Crystal, Space group, Theory, Computed band gap [eV], observed
manganese telluride, I-4m2, HSE12s, 3.08, "MnTe (NiAs type, P63/mmc): optical gap 1.3 eV (bulk, p-d transition)"